DFT results

## BiLi2SbO6 (R3), biaxially strained by +0.8% in the (0001) plane
DFT (LDA) results
electron band mass: 0.43 m_0

## AsPSe3 (C2/m)
PBE+D3(BJ) results
remark: doubtful: the gap is so narrow that the bands may be inverted
electron band mass: 0.11 m_0

## potassium tantalum niobium oxide K3TaNb2O9 (P4mm)
DFT-PBEsol results
electron band mass: 0.40 m_0

## ordered MoS1.5Se0.5 (Pmm2), biaxially strained by +2.4% in the (010) plane
GFN1-xTB (tight binding) results
remark: doubtful: it relaxed to a cell whose proportions differ from the given one's by over 8%
electron band mass: 0.79 m_0

## lanthanum gallium aluminum oxide LaGa5Al2O12 (R3)
DFT-PBEsol results
electron band mass: 0.29 m_0

## ZnCdSeTe (P3m1), (11-20)-plane biaxial strain: +2.25%, cell clamped out of plane
DFT (LDA) results
electron band mass: 0.06 m_0

## BaSrHfTiO6 (P4/nmm), -0.75% biaxial strain in the (001) plane
DFT (r2SCAN) results
remark: doubtful
electron band mass: 0.72 m_0

## alpha-PbO (P4/nmm)
LDA (VWN) results
electron band mass: 0.31 m_0

## copper manganese hafnium sulfide Cu2MnHfS4 (I-42m)
DFT-PBE results
remark: not the ground state
electron band mass: 1.64 m_0

## magnesium germanium nitride (MgGeN2) (P3m1)
DFT (r2SCAN) results
electron band mass: 0.16 m_0

## ordered Mg0.5Zn0.5O (Cm), uniaxial strain ∥ [010]: -2.4%
DFT-PBE results
electron band mass: 0.26 m_0

## ordered AlP0.5As0.5 (Cc)
DFT-PBE results
remark: doubtful
electron band mass: 0.32 m_0